Calculated properties

a mean-field microkinetic model on r²SCAN+rVV10//rev-vdW-DF2 (worse than guessing on published processes) predicts that an AB-type thermal ALD process (A = Ti(CH₃)Cl₃, B = SiH₃N(CH₃)₂) for TiSi₂ on Si-terminated TiSi₂(111) in the C54 structure (doses: 10 Pa for 2 s then 100 Pa for 10 s, with 5 s purges) (remark: this model missed its lab check; the model has no sink for the precursor's carbon, so any that stays limits growth; saturation is unsure, as dense layers rebuild the surface; no growth of TiSi2, with solid SiC favoured; that may be false, as this functional puts deposition too far uphill; not yet steady) has a net Si growth per cycle (100 °C) of 0.00 atoms/nm² and a net Ti growth per cycle (100 °C) of 0.00 atoms/nm².